Computed values

At the PBEsol level, the band of the umbrella of GeH3 bonded to Ge (one mode per cell) at the reacting site after the step GeH4(g) + Cl* → GeH3* + HCl(g) (at a surface Ge atom next to Si) on Cl-passivated Si(001)-2×1 (2.4 nm² cell) (remark: not checked against measurements; the product may have lower forms) shows an infrared intensity (per cell, field normal to the surface) of 53 km/mol. According to rev-vdW-DF2, the band of the N-C stretch of CH3 bonded to N (mixed with the C-C stretch of CH3 bonded to C; the lower in wavenumber of 2 such; one mode per cell) at the reacting site after the step N-H* + Hf(NEtMe)4 → N-Hf(NEtMe)3* + HNEtMe on α-cristobalite SiO2(101) slab bearing 4.9 NH2 per square nanometer of surface (1.6 nm² cell) (remark: not checked against measurements; one of several forms of this termination; the product may have lower forms) has an infrared intensity (per cell, field normal to the surface) of 1.1 km/mol.